Calculated properties

- Li<sub>2</sub>MgBr<sub>2</sub>Cl<sub>2</sub> in Cmmm: TM energy of mixing from Li2MgBr4 and Li2MgCl4 in the Cmmm structure 9.836 meV/atom